Computed values

Compound & Space group & Theory & Remark & ΔE vs. Fmm2 order [meV per atom] \\
\hline
Ag2SnSiTe4 & P1 & r2SCAN & doubtful: it includes the strain energy of another functional's geometry & 55.11 \\
orthorhombic SnHgAg$_{2}$S$_{2}$Se$_{2}$ & No. 38 & r2SCAN+D3(BJ) & doubtful: it includes the strain energy of another functional's geometry & 0.433 \\